According to RPBE on r²SCAN geometries, vacancy-assisted titanium migration in Nb₂N (P3̄1m, trigonal) (substituting for Nb, as a complex with a vacant Nb site) (remark: not checked against measurements) has a binding energy of the solute–vacancy pair (positive values mean binding) of -0.02 eV.
According to optB86b-vdW on r²SCAN geometries, vacancy-assisted lanthanum migration in Mo₂C (Pbcn, orthorhombic) (on the Mo site, paired with a V_Mo, axes a < c < b) (remark: not checked against measurements) has a binding energy of the solute–vacancy pair (positive values mean binding) of 2.91 eV.
According to optB86b-vdW on r²SCAN geometries, vacancy-assisted hafnium migration in RuSi (Pm3̄m, cubic) (substituting for Ru, as a complex with a vacant Ru site) (remark: not checked against measurements; may not be converged with the cell's size) has a binding energy of the solute–vacancy pair (positive values mean binding) of 0.28 eV.
At the RPBE on r²SCAN geometries level, vacancy-assisted chromium migration in RuTi (Pm3̄m, cubic) (substituting for Ti, as a complex with a vacant Ti site) (remark: not checked against measurements) shows a binding energy of the solute–vacancy pair (positive values mean binding) of 0.07 eV.
According to RPBE on r²SCAN geometries, Hf migration by the vacancy mechanism in Ta2AlC (P63/mmc) (starting from Hf on Al's site and a vacancy of Al, whose lowest pair has Hf moved to Ta's site) (remark: not checked against measurements; the host rearranges differently round the pair and the lone vacancy) has a binding energy of the solute–vacancy pair (positive values mean binding) of 0.16 eV.
At the RPBE on r²SCAN geometries level, vacancy-assisted magnesium migration in NbB₂ (P6/mmm, hexagonal) (substituting for Nb, as a complex with a vacant Nb site) (remark: not checked against measurements) shows a binding energy of the solute–vacancy pair (positive values mean binding) of 0.03 eV.
According to RPBE on r²SCAN geometries, vacancy-assisted gold migration in NbC (Fm3̄m, cubic) (substituting for Nb, as a complex with a vacant Nb site) (remark: not checked against measurements; the ideal crystal is unstable in this method; the host rearranges differently round the pair and the lone vacancy) has a binding energy of the solute–vacancy pair (positive values mean binding) of 1.31 eV.
At the PBEsol on r²SCAN geometries level, vacancy-assisted tin migration in HfB₂ (P6/mmm, hexagonal) (substituting for Hf, as a complex with a vacant Hf site) (remark: not checked against measurements; may not be converged with the cell's size) shows a binding energy of the solute–vacancy pair (positive values mean binding) of 0.57 eV.